DFT results

compound	space group	case	method	mean distance from Hg to its 4 nearest neighbours [Å]	mean distance from Zn to its 4 nearest neighbours [Å]
Cd2ZnHgSe2Te2	Pc	2 + 2 superlattice	DFT-PBE	2.809	2.622
Cd2ZnHgS2Se2	Pm, monoclinic	m/n superlattice, m = 2, n = 2	DFT-PBE	2.650	2.454